| Formula | Case | Method | Remark | d$_{min}$(Ru–H) [angstrom] | Longest Ru–H bond length [angstrom] | Shortest Ru-Ru bond distance [angstrom] | Longest Ru–Ru bond length [angstrom] | Ru–N bond length to the adsorbate [angstrom] |
|---|---|---|---|---|---|---|---|---|
| Ru(0001), with a full layer of H in fcc hollows | surface Ru atom (bonded to 2 H and 9 Ru, and to N of the adsorbate; 0.1 Å above the adsorbate-free surface's top heavy atom; one of 3 alike) beside adsorbed atomic N, coverage 0.99 per nm² | r²SCAN+rVV10 | at best metastable, as a reacted form is lower; a bond of the surface opens | 1.86 | 1.87 | 2.61 | 2.75 | 1.95 |